Calculated properties

cubic Al1 Mo1 Ti2 (space group Fm-3m), (110) surface, slab thickness = 6.7 Å
functional: DFT-LDA
calculated bandgap: 0.0 eV

SnPtTe4 (space group C2/m), (100) surface, 5.5 Å film
functional: DFT (PBE)
remark: doubtful: the gap is so narrow that the bands may be crossed or inverted
calculated bandgap: 0.1 eV

Hf3ZrO8 (space group P1)
functional: rev-vdW-DF2
calculated bandgap: 4.1 eV

rhombohedral Ge5 N8 Si1 (space group R-3m)
functional: r2SCAN meta-GGA
calculated bandgap: 2.7 eV